According to a search for surface states (r2SCAN), Ba<sub>2</sub>Sc<sub>2</sub>O<sub>5</sub> (Ima2) (face: (0 1 0)) has a computed part of the gap that surface states fill of 0.32 eV, a computed reach of filled surface states into the gap of 0.20 eV and a computed reach of empty surface states into the gap of 0.12 eV.
At the r2SCAN+rVV10 level, a F interstitial in BiIn<sub>3</sub>Te<sub>4</sub> (I4/mmm) shows a binding energy of one added F atom of 2.54 eV, a volume that one added F atom takes up of 7.3 Å³ and a change of the cell's net moment with one F atom added of 0.00 μB.
At the DFT-r2SCAN level, Ba<sub>8</sub>SrAu<sub>4</sub>ReO<sub>16</sub> (Pm) (remark: the magnetic order is undecided) shows a largest atomic moment of 0.46 μB and a magnetisation of 0.02 T.
At the DFT-HSE06 level, Sr(N<sub>3</sub>)Cl (P2<sub>1</sub>/m) shows a computed least direct gap of 5.79 eV and a computed band gap with spin-orbit coupling of 5.59 eV.
At the DFT-r2SCAN level, In<sub>2</sub>TeS<sub>4</sub> (Pmma) shows a formation energy of -0.3 eV per atom.
According to DFT-r2SCAN, a (112)-oriented surface of Ni<sub>2</sub>MnGa (I4/mmm) has a surface energy of 1.7 J/m².
At the DFT-HSE06 level, CaBi<sub>2</sub>Te<sub>4</sub> (R-3m) shows a volume of 36 Å³ per atom.
At the PBE0 level, SrMgHf<sub>7</sub>O<sub>16</sub> (P1) (NSP calculation) shows a computed band gap of 6.3 eV.